r2SCAN+rVV10 run on H2SeO4 (space group P212121) finished: rms displacement at 298 K (H, a) = 0.164 Å, rms displacement at 298 K (H, b) = 0.168 Å, rms displacement at 298 K (H, c) = 0.201 Å, rms displacement at 298 K (Se, a) = 0.097 Å, rms displacement at 298 K (Se, b) = 0.107 Å, rms displacement at 298 K (Se, c) = 0.126 Å
r2SCAN+SOC run on Co5Si (space group C2/m) finished: magnetic anisotropy constant = 0.49 MJ/m³, magnetic anisotropy energy = 0.040 meV per magnetic atom, magnetic anisotropy field = 0.82 T, magnetic hardness parameter = 0.52, bound on the energy product = 454 kJ/m³
r2SCAN and HSE06 run on spinel Lu₂FeS₄ finished: static dielectric constant = 14.0
r²SCAN run on Y₂AuZn₇ (space group P4̄m2), Mössbauer hyperfine parameters of 197Au finished: quadrupole splitting (Au) = -1.52 mm/s, field gradient Vzz (Au) = -14.3 ×10²¹ V/m², field gradient's asymmetry (Au) = 0.00
r2SCAN+rVV10 run on KAlH₄P₄O₁₄ (space group P1̄), at 300 K finished: lattice thermal conductivity (a) = 3.1 W/(m K), lattice thermal conductivity (b) = 2.2 W/(m K), lattice thermal conductivity (c) = 2.8 W/(m K)
HSE06+SOC run on Ag₃AsSe₄ (space group I4̄2m), valence-band holes finished: Seebeck coefficient at 300 K (doping 1e+18 per cm³) = 524 μV/K, Seebeck coefficient at 300 K (doping 1e+19 per cm³) = 329 μV/K, Seebeck coefficient at 300 K (doping 1e+20 per cm³) = 158 μV/K, Seebeck coefficient at 300 K (doping 1e+21 per cm³) = 70 μV/K
r²SCAN run on Ba3AgAu (space group P-1) finished: field gradient Vzz (Au) = -10.5 ×10²¹ V/m², field gradient's asymmetry (Au) = 0.40, quadrupole coupling size (Au) = 139 MHz, highest NQR line (Au) = 71.4 MHz
r2SCAN+SOC run on Bi₃ScSe₆ (space group P2₁/m) (remark: The undoped crystal's own electrons and holes change the coefficient by 10 μV/K or more up to 10¹⁹ per cm³ at 600 K and up to 10²⁰ at 900 K, and the second set's often at heavier doping and lower temperature too. Those values, of which some even have their sign reversed, hang on the gap, and on giving electrons and holes the same relaxation time. r2SCAN usually makes a gap too narrow. HSE06 gives these bands a gap of 0.56 eV) finished: undoped Seebeck coefficient (second, 900 K) = 20 μV/K
r2SCAN with HSE06 band edges run on WO₃ (space group P4̄2₁m), chlorine atom occupying an oxygen lattice site, site 4e at 0.24 0.74 0.51 (remark: further charges may be stable; The perfect crystal gains by a distortion that a defect or a carrier set off in another calculation, so it is probably unstable at 0 K, and these numbers are for the undistorted form) finished: transition level above valence band (+1/0) = 2.47 eV
r²SCAN run on Hf₂Zr₃Zn (space group P4/mmm) finished: electrons outside the atoms per formula unit = 0.23
r²SCAN run on V₃CrMn₂ (space group P4/mmm) (remark: may be wrong, to judge by measurements) finished: spin wave stiffness = 10800 meV Å², exchange stiffness = 47 pJ/m
r2SCAN+U run on FrCuMnF6 (space group P-1) finished: mean Bader charge (Fr) = 0.96 e, mean Bader charge (Cu) = 1.44 e, mean Bader charge (Mn) = 2.04 e, mean Bader charge (F) = -0.74 e
r2SCAN with HSE06 band edges run on CoSbS₃ (space group Pnma), sulfur-site vacancy, site 4c at 0.28 0.25 0.21, in the growth that favours it most (remark: further charges may be stable) finished: formation energy with Fermi level at valence band top (charge -2) = 3.24 eV
r2SCAN+rVV10 and r2SCAN run on In₄As₃P (space group Pmm2) finished: electron polaron mass = 0.029 m_e, hole polaron mass = 0.37 m_e
r²SCAN run on TiFeCo₂Ir₂Al₂ (space group P4̄m2), Mössbauer hyperfine parameters of 193Ir finished: quadrupole splitting (Ir) = -0.91 mm/s, field gradient Vzz (Ir) = -5.15 ×10²¹ V/m², field gradient's asymmetry (Ir) = 0.97
HSE06 run on ZnSiSb₂ (space group I4̄2d), thulium atom occupying a zinc lattice site (remark: 4f levels left out) finished: transition level below conduction band (+1/0) = 0.37 eV